Calculated properties

PBEsol run on TiGeO4 (No. 65), at 2.5 GPa (remark: without LO-TO splitting) finished: highest zone-center phonon frequency = 812 cm-1
r²SCAN run on K2PdH4 (I4/mmm) finished: formation energy = -0.36 eV/atom